Calculations on an isolated pair of neutral Te and Pt atoms (lowest electronic state found, spin-unrestricted) with scalar-relativistic r²SCAN yield an expectation value of S² (1.5 Å apart) of 2.01, an expectation value of S² (1.6 Å apart) of 2.01, an expectation value of S² (1.8 Å apart) of 2.02, an expectation value of S² (2 Å apart) of 2.02 and an expectation value of S² (2.2 Å apart) of 2.02.
With DFT-HSE06, we obtain for N_O in a-SiO2 between platinum electrodes with (111) surfaces (d = 1.3 Å from the electrode's outermost plane, interface 1, 2 Pt + 1 Si coordination, 9.9×10¹³ cm^-2) (remark: one site in one model; run without spin; only its sign was checked against measurements) a shift of the electron barrier (positive if the effective work function rises) of -0.15 eV.